Within DFT-PBEsol, RuPdGa2 in Fm-3m is found to have a bulk elastic modulus of 196 GPa.
Within vdW-DF-C09, AlB2-type titanium diboride is found to have a density of states within about 0.4 eV of the Fermi energy of 0.141 states/eV per atom.
The (110) surface of HfMoO4 in I4_1/amd (film 3.5 angstroms in thickness) was studied in r2SCAN+D3(BJ)-ATM, where its surface energy σ equals 1.3 J/m².
AgCu3Al2 in P3m1 was studied in DFT-PBEsol, where its density of states within about 0.2 eV of the Fermi energy equals 0.299 states/eV per atom, its isotropic shear modulus μ (Hill approximation) equals 41.03 GPa, its Young's modulus (Voigt–Reuss–Hill average) equals 111.1 GPa, its elastic constant C11 equals 181.8 GPa, its elastic constant C12 equals 108.8 GPa and its elastic constant C13 equals 82.29 GPa.
Within DFT (LDA), the (11-20) surface of RbLi2BiCl6 in R-3 (film 9.9 angstroms in thickness) is found to have an IP of 7.2 eV.
Within DFT-r2SCAN, a slab model of the (110) surface of Ti4CuZn (thickness ~10 Å, Ag replacing the outermost Cu atoms) is found to have a density of states within about 0.2 eV of the Fermi energy of 0.731 states/eV per atom, a degree of spin polarisation around EF of 13.02 % and a maximum atom-resolved spin moment of 1.160 Bohr magnetons.
Within DFT-PBEsol, P incorporated on the N sublattice (PN) in Sc3N2 in P-3m1 (1 out of 14) is found to have a substitution energy of 2.5 eV.
A neutral vacant O site (Va_O) (next to 2 Cr and 4 Mg) in Mg6VCrO8 in P4/mmm (32 atoms/cell) was studied in DFT-r2SCAN, where its density of states within about 0.4 eV of the Fermi energy equals 0.046 states/eV per atom, its degree of spin polarisation around EF equals 96.45 %, its total spin magnetic moment of the cell equals 2 Bohr magnetons and its maximum atom-resolved spin moment equals 3.335 Bohr magnetons.
Pb incorporated on the Ti sublattice (PbTi) in LiNbO3-type magnesium titanate in R3c (1 out of 8) was studied in mBJ, where its calculated maximum gap around the Fermi energy equals 3.785 eV and its calculated HOMO-LUMO gap equals 3.785 eV. Measurements on undoped MgTiO3 (geikielite, R-3) find a band gap of 3.7 eV.
V2Pt9Ag in P4/mmm was studied in DFT-r2SCAN, where its cell parameter a equals 3.913 Å and its unit-cell edge length c equals 11.78 Å.
Bi substituting for Si in WTi2C2Si in P63/mmc (1 in 8) was studied in r2SCAN+SOC (remark: doubtful: it includes the strain energy of another functional's geometry), where its substitution energy equals 1.6 eV.
Within DFT-r2SCAN, the (110) surface of Nb5In in P4/mmm (film 7.2 angstroms in thickness) is found to have an electron work function of 4.6 eV.